First-principles data

According to PBEsol (partly with r²SCAN force constants) + T-matrix and Boltzmann transport, interstitial Ni in 3C-SiC (F-43m) (neutral, 1e20 defects/cm³) (remark: the same calculation in r2SCAN missed its lab check; may not be converged in the phonon mesh) has a phonon thermal conductivity at 200 K of 304 W/(m K), a phonon thermal conductivity at 400 K of 168 W/(m K) and a phonon thermal conductivity at 600 K of 118 W/(m K).